{"compound": "a 3-atom Mo cluster on bare rutile TiO2(110)", "system": "lowest form found, unreacted with the surface", "method": "DFT-PBEsol", "remark": "the same calculation in r2SCAN+rVV10 missed its lab check; depends on the slab's thickness", "binding energy per atom against isolated adatoms (positive if bound) [eV]": 1.37, "energy to detach one atom as an isolated adatom [eV]": 2.06, "energy per atom relative to the bulk metal [eV]": 2.58, "binding energy per atom against free atoms (positive if bound) [eV]": 4.54}
{"compound": "beta-Si3N4", "space_group": "P63/m", "system": "carbon-carbon pair (C_Si–C_Si), charge -1, spin 1/2, about C1 symmetry, nucleus: Si with 4 N at 1.73 to 1.78 Å, 2.99 Å from the atom with the most spin", "method": "r2SCAN on HSE06 geometries", "remark": "this charge is never the stable one; the isotropic part lacks core polarization", "isotropic ²⁹Si hyperfine coupling a [MHz]": -43.1, "axial ²⁹Si hyperfine coupling b (A∥ = a + 2b) [MHz]": -2.73}
{"compound": "a-InGaZnO4 (cooling rate 270 K/ps)", "system": "Ga atom (bonded to 4 O at 1.81 to 1.90 Å), defect-free, quenched sample 8", "method": "r2SCAN with semicore states", "remark": "such values missed their lab check; a learned potential made the glass", "quadrupole coupling C_Q of ⁷¹Ga [MHz]": -12.8}
{"compound": "gas-phase reaction CH3C(CH2)NCCH2 → CH2CCH2 + CH2CNH", "method": "PBE0-D3(BJ)", "remark": "not checked against measurements", "reaction enthalpy at 298 K [kJ/mol]": 147.5, "reaction entropy at 298 K and 1 bar [J/(mol K)]": 158}
{"compound": "extra H atom at the dangling bond of a Si atom bound to three O atoms near the interface of SiO2 on the (0001) and (000-1) faces of 4H-SiC", "system": "4.6 Å into the amorphous SiO2 from interface 1, the Si face, (0001), of 4H-SiC against SiO2", "method": "DFT-HSE06", "remark": "one site in one model; a lower structure may be missing; this method missed its lab check", "binding energy (positive if bound) relative to interstitial H 4.1 Å into the amorphous SiO2 (Fermi level at the VBM of 4H-SiC) [eV]": -0.59, "binding energy (positive if bound) relative to interstitial H 4.1 Å into the amorphous SiO2 (Fermi level at mid-gap of 4H-SiC) [eV]": 2.54, "binding energy (positive if bound) relative to interstitial H 4.1 Å into the amorphous SiO2 (Fermi level at the CBM of 4H-SiC) [eV]": 3.07}
{"compound": "amorphous In-Zn mixed oxide with a molar In-to-Zn ratio of 1:1", "system": "O atom (neighbours Zn at 1.93 Å (which has 3 O), Zn at 1.97 Å (4 O), Zn at 1.97 Å (4 O), In at 2.30 Å (6 O); 3.16 Å from the defect) at an O vacancy (charge +1; the missing O was bonded to 2 In and 3 Zn; nearest metals Zn at 1.9 Å, In at 2.2 Å, Zn at 2.4 Å, Zn at 2.6 Å and In at 2.6 Å)", "method": "LAK on r2SCAN geometries", "remark": "not checked against measurements; a learned potential made the glass; it may ionize in a larger cell; this form is never the stable one in HSE06", "isotropic ¹⁷O hyperfine coupling [MHz]": -36.5, "principal ¹⁷O hyperfine value (smallest in size) [MHz]": -27.7, "principal ¹⁷O hyperfine value (middle in size) [MHz]": -27.7, "principal ¹⁷O hyperfine value (largest in size) [MHz]": -54.2}
{"compound": "c-BN", "system": "vacancy-vacancy pair (v_B–v_N), charge +2, spin 1, about C3v symmetry, nucleus: N with 3 B at 1.52 to 1.53 Å, with the most spin, mean of 3 alike", "method": "DFT-HSE06", "principal ¹⁴N hyperfine value (smallest in size) [MHz]": 12.2, "principal ¹⁴N hyperfine value (middle in size) [MHz]": 12.5, "principal ¹⁴N hyperfine value (largest in size) [MHz]": 56.0, "core-polarization part of the isotropic ¹⁴N hyperfine coupling [MHz]": -14.4}
{"compound": "IrAl (CsCl prototype), Σ3 (112)[1-10] symmetric tilt grain boundary, Cl on Ir site", "system": "replacing Ir at the most compressed boundary site, coverage of one solute atom per 0.88 nm²", "method": "DFT-r2SCAN", "remark": "not checked against measurements", "segregation energy from a substitutional site in bulk IrAl (negative if bound) [eV]": -0.57}
{"compound": "reaction Ti(CH3CH(CH3)O)4(NH3)* → Ti(CH3CH(CH3)O)4* + NH3* on N/Ti-terminated TiN(100)", "method": "harmonic transition-state theory on rev-vdW-DF2", "remark": "this method missed its lab check on barriers; no saddle was found on the path", "log10 of the forward rate constant in s⁻¹ (200 °C)": 13.0, "log10 of the forward rate constant in s⁻¹ (300 °C)": 13.1, "log10 of the forward rate constant in s⁻¹ (400 °C)": 13.1, "log10 of the backward rate constant in s⁻¹ (300 °C, per site at unit coverages)": 8.5}
{"compound": "Ba2Pd5Ge4", "space_group": "Cmce", "system": "r2SCAN structure, axes c < a < b", "method": "LAK + Boltzmann transport with a constant relaxation time", "remark": "the same calculation in r2SCAN missed its lab check on Hall coefficients for a constant mean free path; so anisotropic that a polycrystal's value can lie far from the mean", "ordinary weak-field Hall coefficient at 295 K (negative if electron-like) (field along a) [×10⁻¹⁰ m³/C]": -3.33, "ordinary weak-field Hall coefficient at 295 K (negative if electron-like) (field along b) [×10⁻¹⁰ m³/C]": 7.09, "ordinary weak-field Hall coefficient at 295 K (negative if electron-like) (field along c) [×10⁻¹⁰ m³/C]": 9.10, "ordinary weak-field Hall coefficient at 295 K (negative if electron-like) (averaged over directions) [×10⁻¹⁰ m³/C]": 4.29}
{"compound": "gaseous AsH2Cl", "system": "name: chloroarsine", "method": "ωB97M-V without VV10//ωB97X-D3(BJ)", "dipole moment [D]": 2.00}
{"compound": "gas-phase reaction GeCl(OH)3 → Ge(OH)3 + Cl", "method": "a collision-limit estimate on CCSD(T)//PBE0-D3(BJ)", "remark": "not checked against measurements", "log10 of an upper bound on the high-pressure rate constant in s⁻¹ (200 °C)": -27.6, "log10 of an upper bound on the high-pressure rate constant in s⁻¹ (300 °C)": -19.8, "log10 of an upper bound on the high-pressure rate constant in s⁻¹ (400 °C)": -14.3}
{"compound": "[Ta(SO3)(OH)3(H2O)]⁰(aq)", "system": "distorted octahedral, singlet, ligand bound by 2 O; ligand, in any protonation state: sulfite", "method": "ωB97M-V/SMD//B3LYP-D4 with no outer waters", "lowest Wiberg bond order from Ta to the ligand's O": 0.54, "highest Wiberg bond order from Ta to the ligand's O": 0.64, "lowest Wiberg bond order from Ta to hydroxide": 0.94, "highest Wiberg bond order from Ta to hydroxide": 1.02, "Wiberg bond order from Ta to water": 0.28}
{"compound": "AlN", "space_group": "P63mc", "system": "ordered alloy with Zn on 1 of 8 Al sites, wurtzite structure, neutral Al7ZnN8 cell of symmetry P3m1, in tension along [0001], other stresses relaxed", "method": "RPBE", "true tensile stress (at 1% tensile strain) [GPa]": 2.29, "true tensile stress (at 2.5% tensile strain) [GPa]": 6.45, "true tensile stress (at 5% tensile strain) [GPa]": 14.1, "true tensile stress (at 7.5% tensile strain) [GPa]": 21.3, "true tensile stress (at 10% tensile strain) [GPa]": 27.5, "true tensile stress (at 12.5% tensile strain) [GPa]": 32.1}
{"compound": "gaseous MoCl(NMe2)", "system": "name: chloro(dimethylamido)molybdenum", "method": "ωB97M-V//ωB97X-D3(BJ)", "remark": "a ground state's spin is unsure", "change in the anion's energy on relaxing from the neutral's geometry [eV]": -0.17}
{"compound": "the gas-phase reaction SiHMe3 + NH3 → SiMe3(NH2) + H2", "method": "transition-state theory on CCSD(T)//PBE0-D3(BJ)", "remark": "not checked against measurements; the barrier from the reactants' complex may be much higher", "log10 of the rate per molecule in s⁻¹ under 100 Pa of the co-reactant (200 °C)": -17.7, "log10 of the rate per molecule in s⁻¹ under 100 Pa of the co-reactant (300 °C)": -14.1, "log10 of the rate per molecule in s⁻¹ under 100 Pa of the co-reactant (400 °C)": -11.6}